Simulation summary

At the r2SCAN+rVV10 level, magnesium pyrosulfate in P1̄ shows a low-frequency dielectric constant of 4.
At the PET-OMAD level, BeSi2As2 in I41/amd shows a thermal pressure coefficient at 300 K from a machine-learning potential of 1.36 MPa/K.
At the HSE06 level, barium azide in I4/mmm shows a calculated Eg of 4.6 eV.
At the r2SCAN+rVV10 level, sodium tin bromide in P6₃ shows a formation energy with respect to competing phases of 48 meV per atom.